gaseous CrOBr, name: bromooxochromium by binary-encounter-Bethe (BEB) theory on G0W0 levels//ωB97X-D3(BJ) (remark: not checked against measurements) → total cross section for ionization by electron impact at 10 eV 0.0197 Å², total cross section for ionization by electron impact at 12 eV 0.376 Å², total cross section for ionization by electron impact at 15 eV 1.71 Å², total cross section for ionization by electron impact at 20 eV 3.81 Å², total cross section for ionization by electron impact at 30 eV 6.46 Å², total cross section for ionization by electron impact at 50 eV 8.62 Å²